DFT results

Formula  Symmetry  Functional  Shear modulus [GPa]  Young's modulus [GPa]
GeTe3O8  Ia-3  r2SCAN  50  109
NaCl-type terbium antimonide  -  r2SCAN+rVV10  42  104
Zn2CrSe3 (zinc chromium selenide)  Imm2, orthorhombic  r2SCAN  13  36
K8Ba4Y4Se11SI3Br  Pm, monoclinic  r2SCAN  19  46
TiNbS3  R-3  r2SCAN  52  130
CoGa4Al  I4/mcm  r2SCAN  43  112
TiTaNiAl5 intermetallic  Pmm2, orthorhombic  r2SCAN  92.9  228
Ti3Re6Al intermetallic  Amm2, orthorhombic  PBEsol  125  323
filled skutterudite LaFe4P12  -  r2SCAN  130  309
NdLu3Ti4O14 (neodymium lutetium titanium oxide)  R32, rhombohedral  PBEsol  70  182
K3Bi3Ti4V2O18  P2  r2SCAN  42  105
Cr2SnO6 (chromium tin oxide)  P42/mnm, tetragonal  r2SCAN+U  106  275
BiCuTe2  P3m1  r2SCAN  22  58
CaAu2O6 (calcium gold oxide)  P-31m, trigonal  r2SCAN  47  122
Rb2ErGaF6 (rubidium erbium gallium fluoride)  Fm-3m, cubic  r2SCAN+rVV10  10  28
Ir2GaAl intermetallic  Fm-3m, cubic  r2SCAN+rVV10  97  260
Li3Ti2V3FeCo4Ge5  Imm2, orthorhombic  r2SCAN+rVV10  104  261
Mg2CdSeS2  Cmc21, orthorhombic  r2SCAN+rVV10  18  48
zinc zirconate  R-3c, rhombohedral  r2SCAN+rVV10  81  214
LuNiC2 (lutetium nickel carbide)  Cm, monoclinic  r2SCAN  111  275
Cu2CdSiSe4  I-42m, tetragonal  r2SCAN  26  69
Ag2ZnIn7 intermetallic  I4/mmm, tetragonal  r2SCAN  10  27
PoTe  P-3m1, trigonal  r2SCAN+rVV10  16  39
NaNi4O5 (sodium nickel oxide)  C2/m, monoclinic  r2SCAN  97  246